Simulation summary

1. Ag (No. 225), (111) slab, 18.7-Å-thick slab: PBE+D3 electron work function 4.4 eV [experimental value: work function = 4.5 eV (single crystal, (111) face, 298 K, UPS secondary electron cutoff)]
2. WP, slab model of the (100) surface, t ≈ 11 Å, outermost P atoms replaced with Sb: PBE electron work function 4.7 eV
3. SbAsO4 (No. 11), 2D sheet, thickness of 2 layers: r2SCAN+D3(BJ) electron affinity (EA) 2.8 eV
4. PtPdGeSi (No. 6), Ga at the Ge position (site 2 of 2), 12.5% Ga substitution: r2SCAN electronic DOS in a window of about ±0.4 eV centered on the Fermi energy 0.256 states/eV per atom
5. RuO2 (No. 136), (100) slab, 4.5-Å-thick slab: PBEsol E_surf 1.7 J/m²
6. D019 MoCo3: LDA magnetic moment 0.1 μB per atom
7. ZrVNi4 (No. 12): PBEsol shortest nearest-neighbor distance 2.430 Å
8. SnSi6C7 (R3m): MACE-MPA-0 (machine-learned potential) polycrystalline shear modulus in the Voigt-Reuss-Hill approximation 137.2 GPa, Hill Young's modulus E_H 335.7 GPa, C11 400.8 GPa, C12 119.9 GPa, C13 78.03 GPa, C33 469.6 GPa
9. NaCrSe2, slab model of the (11-20) surface, thickness ≈ 8 Å, indices referred to the ordered cell, Hg substituted for the outermost Na: PBE electron affinity (EA) 4.9 eV
10. Ge2SiC (No. 115), Al at the Ge position, 1 out of 16: PBEsol electronic DOS in a window of about ±0.4 eV centered on the Fermi energy 0.138 states/eV per atom
11. ferroelectric LiTaO3 (No. 161), neutral Ta monovacancy, 40-atom supercell, referenced to the pure elements: PET-OMat-S+D3(BJ) (machine-learned potential) formation energy 18.2 eV
12. VTaC2 (No. 123), (110) slab, 4.4-Å-thick slab: r2SCAN E_surf 1.7 J/m²